compound  system  method  remark  relative electronic energy of the pre-reactive complex (separated reactants set to zero) [kJ/mol]  electronic energy ΔE of transition state 1 (2 hydrogen transfers and Si–F bond formation) referenced to the free reactants [kJ/mol]  electronic energy of the adduct intermediate relative to the separated reactants [kJ/mol]  ΔE$_{el}$ of the second saddle point vs. separated reactants, Si-Si breaks and H transfer [kJ/mol]  E$_{elec}$(PC) rel. to isolated reactants [kJ/mol]
aqueous Si-Si cleavage reaction between HF and the SiH(SiH$_3$)$_2$-SiH$_3$ cluster model of silicon  with 4 extra explicit water molecules and 1 M etchant, via an associative route  ωB97M-V/SMD//B3LYP-D4  this method missed its lab check  -21.9  29.4  24.1  72.6  -89.5